amorphous InGaZnO4, In atom (neighbours O at 2.06, 2.10, 2.18, 2.21 and 2.24 Å; nearest metal Ga at 3.13 Å; 5.1 Å from the defect) at an O vacancy holding two H (charge +1; as one H on metal and a hydroxyl; the missing O was bonded to 1 In and 2 Ga; nearest metals Ga at 2.0 Å, Ga at 2.2 Å, In at 2.3 Å, Zn at 2.9 Å and Zn at 3.0 Å)
functional: r²SCAN
remark: not checked against measurements; a learned potential made the glass; it may ionize in a larger cell; this method's Ga and In couplings were 30 to 70% too small in two measured radicals; the isotropic part lacks core polarization; this form is never the stable one in HSE06
isotropic ¹¹⁵In hyperfine coupling: 311 MHz
principal ¹¹⁵In hyperfine value (smallest in size): 307 MHz
principal ¹¹⁵In hyperfine value (middle in size): 308 MHz
principal ¹¹⁵In hyperfine value (largest in size): 317 MHz